crystal  functional  remark  result
reaction Al(N(CH3)2)2(EtCp)* → Al(N(CH3)2)(EtCp)* + N(CH3)2* on Al/Ir-terminated IrAl(110)  RPBE//rev-vdW-DF2  this method puts whole depositions too far uphill  ΔE of reaction with adsorbates at infinite separation -0.23 eV
the gas-phase dissociative ionization e⁻ + SiHMe2Cl → SiHMeCl⁺ + CH3 + 2 e⁻  r2SCAN-D4//ωB97X-D3(BJ)  not checked against measurements  reaction threshold energy from thermochemistry at 0 K 10.97 eV